{"compound": "FeTa2O6", "space_group": "P42/mnm", "system": "(100) surface, 9.6 Å film", "method": "DFT-HSE06", "CBM depth below vacuum [eV]": 4.65}
{"compound": "ZrTi2SnS8", "space_group": "C2/m", "system": "Cl substituting for S (site 4 of 4), 12.5% Cl", "method": "PBE+D3(BJ)", "unit-cell parameter a [Å]": 23.49, "lattice parameter b [Å]": 3.485, "length of lattice vector c [Å]": 6.239, "mean dopant–neighbour distance over the 3 closest atoms [Å]": 2.676, "change in average atomic volume [%]": 1.658}
{"compound": "Br2ClMg6P3", "space_group": "R32", "method": "DFT-PBEsol", "electron effective mass m* [m_0]": 0.25}
{"compound": "AlCl3", "space_group": "C2/m", "method": "PBE+D3(BJ)", "average layer-to-layer distance [Å]": 5.812}
{"compound": "Cl6Rb2Sb", "space_group": "Fm-3m", "system": "neutral interstitial oxygen atom (O_i), 36-atom cell, chemical potentials of the pure elements", "method": "MACE-MPA-0 (machine-learned potential)", "ΔE_f [eV]": -0.16}
{"compound": "Ag5Co2Pd2Sn3", "space_group": "P3m1", "method": "DFT (LDA)", "magnetic moment per atom [Bohr magnetons per atom]": 0.23}
{"compound": "HfSnS3Se", "space_group": "P3m1", "system": "As substituting for Se, 1 in 4", "method": "PBE+D3(BJ)", "unit-cell parameter a [Å]": 3.640, "length of lattice vector c [Å]": 11.74, "mean dopant–neighbour distance over the 3 closest atoms [Å]": 2.728, "change in average atomic volume [%]": -0.876}
{"compound": "ordered SnS1.5Se0.5", "space_group": "C2/m", "system": "arsenic incorporated on the sulfur sublattice (As_S) (site 2 of 3), 16.7% As substitution", "method": "DFT (LDA)", "calculated electronic gap between occupied and empty levels [eV]": 0.000}